{"formula": "InGaZnO₄ in the amorphous state", "case": "O atom (bonded to 1 In, 1 Ga and 1 Zn; 2.75 Å from the defect) at an O vacancy holding one H (charge -1; as H on metal; the missing O was bonded to 1 Ga and 2 Zn; nearest metals Zn at 1.9 Å, Ga at 2.0 Å, Zn at 2.1 Å, Ga at 2.6 Å and Zn at 2.9 Å)", "xc": "HSE06 on r²SCAN geometries", "remark": "such values missed their lab check; a learned potential made the glass; metals trap two of the electrons, and in HSE06 such forms are almost never as stable as charge +1; includes a lasting rearrangement of the glass", "¹⁷O C_Q [MHz]": 3.51}